According to r2SCAN+U, NpCrSr₂O₆ [#87] has an electron mass (in the ab plane) of 9.7 m_e. At the r2SCAN+rVV10 level, C₈H₆Cl₂Cu₂N₄ [#14] shows an electron mass (at 18° from c) of 1.9 m_e, an electron mass (at 18° from the normal to the bc plane) of 4.4 m_e and an electron mass (along b) of 12 m_e. According to r2SCAN+rVV10, WO₂IBr [#9] has an electron mass (along c) of 0.26 m_e and an electron mass (along b) of 0.35 m_e. According to r²SCAN, Rb₂TeF₆ [#87] has an electron mass (in the ab plane) of 3.9 m_e and an electron mass (along c) of 1.7 m_e.